DFT results

| compound | system | functional | remark | minimum Hf–O bond length [Å] | longest Hf–O bond [Å] | d(Hf–N_ads) [Å] |
|---|---|---|---|---|---|---|
| hydroxylated monoclinic HfO2(001) surface (7.6 bridging OH/nm²) | surface Hf atom (bonded to 6 O, and to N of the adsorbate; 1.0 Å below the adsorbate-free surface's top heavy atom) beside reacted HfCp(NMe2)3 (turned into C11H24HfN3 (with H from the slab, on Hf and O)), coverage 0.95 per nm² | r2SCAN+rVV10 | other products may be lower | 2.07 | 2.23 | 2.48 |